Calculated properties

RPBE ΔSCF on r2SCAN+rVV10 geometries gives a surface Ni atom (bonded to 4 Si, and to Cl of the adsorbate; 0.1 Å above the adsorbate-free surface's top heavy atom) beside reacted PCl3 (split into Cl2P (on Ni and Si) and Cl (on Si)) on bare, unpassivated NiSi(010) (space group No. 62, Pnma setting, b shortest) (coverage = 0.89/nm2) (remark: its lab check passed, but had no case like this; the thin slab distorts; the surface is metastable, as it has a lower form; other products may be lower) a Ni 2p3/2 CLS relative to the substrate component of -0.88 eV. r2SCAN-D4//ωB97X-D3(BJ) predicts that the gas-phase dissociation SiH2(iBu) → SiH(iBu) + H (remark: not checked against measurements) has a bond dissociation energy D_0 of 3.12 eV. ωB97M-V/SMD//B3LYP-D4 with 12 explicit outer waters predicts that the neutral complex [PtCl(OH)(H2O)2] in water (square-planar geometry, singlet state) has an intrinsic atomic orbital charge summed over the explicit outer waters of 0.15 e. transition-state theory on rev-vdW-DF2//r2SCAN+rVV10 gives the reaction [C2H5O]* + HfCl4 → Cl* + [C2H5O]HfCl3 at a full inhibitor layer of ethanol (bound by EtOH + OH* → C2H5O* + H2O; 5.4 per nm²) on amorphous Al2O3 with 7.2 OH per nm² (1.11 nm² cell, gas at 10 Pa) (remark: not checked against measurements; from a constrained structure, not a true saddle; one patch of a glass that a learned potential made; the slab has a lower form; with estimated vibrations) an activation energy of the reaction from the adsorbed state, from the local Arrhenius slope at 250 °C of 0.48 eV, a log10(k/s⁻¹) from the adsorbed state at 250 °C of 8.5 and a log10 of the reaction probability at 250 °C of -2.9. transition-state theory on HSE06-D3(BJ)//r2SCAN+rVV10 gives the reaction Si-H* + MoO2Cl2 → Si-Cl* + MoHO2Cl at a full inhibitor layer of butylphosphonic acid (bound by BuPO3H2 + H* → PC4H10O3* + H2; 5.1 per nm²), less one molecule per cell, on Si(100)-2×1:H, with a single H on every dimer atom (10 Pa gas pressure, 1.18 nm² cell) (remark: not checked against measurements; with estimated vibrations) an Arrhenius activation energy for desorption of the gaseous product at 400 °C of 1.25 eV and a log10(k_des/s⁻¹) of the gaseous product at 400 °C of 7.4. harmonic transition-state theory on RPBE//rev-vdW-DF2 gives the Langmuir–Hinshelwood step Zn(C2H5)2* + IrCl(CO)3* → Zn(C2H5)2Cl* + Ir(CO)3* on Ir(111) (remark: a reactant or product has no intact minimum; further bonds break past the saddle) a 200 °C forward rate constant per site at unit coverages, log10(k/s⁻¹) of 11.6, a 300 °C forward rate constant per site at unit coverages, log10(k/s⁻¹) of 11.8 and a 400 °C forward rate constant per site at unit coverages, log10(k/s⁻¹) of 11.9. binary-encounter-Bethe (BEB) theory on Hartree-Fock orbitals with an ωB97M-V threshold gives gaseous InMe2(NC4H8) (name: dimethyl(pyrrolidino)indium) (remark: not checked against measurements) a maximum total ionisation cross section by electron impact of 22.6 Å² and an energy of the electron-impact ionisation cross-section maximum of 75 eV. PBEsol ΔSCF on r2SCAN+rVV10 geometries gives a C atom (in C8H21HfN2O2; bonded to 3 H and N; one of 2 alike) of the adsorbed product of the step O-Hf(NEtMe)3* + glycol → O-Hf(NEtMe)2(OCH2CH2OH)* + HNEtMe (earlier: Hf(NEtMe)4 binds at O-H and loses NEtMe as HNEtMe) on α-cristobalite SiO2 (101) with silanol number αOH = 4.9 nm⁻² (single silanols) (coverage = 0.61/nm2) (remark: its lab check passed, but had no case like this; the product may have lower forms) a C 1s BE (vs. E_vac of the adsorbate-free surface, one-point calibration to experiment) of 290.89 eV.